First-principles data

compound; space group; case; theory; remark; ionization potential [eV]
Zr2TiS6; -; neutral S vacancy (next to 2 Ti and 1 Zr) in a sheet, 27-atom cell; HSE06; doubtful: the cells may be in different spin or electronic states, so their differences needn't come from the stated change; 5.5
Cs2SeF4Cl2; #87; (101) facet, slab thickness = 5.8 Å; LDA; -; 6.4
BiSeBr; -; As substituting for Se in a sheet, 1 in 12; HSE06; doubtful; 6.5
Pb6S5Te; #10; (110) facet, slab thickness = 3.7 Å; PBEsol; -; 4.3